First-principles data

[r2SCAN+U+rVV10] Ba2Ag2O5 (Pna21, #33): magnetic moment = 0.00 μB per atom
[r2SCAN meta-GGA] FeTiTe (F-43m): magnetic moment = 0.00 μB per atom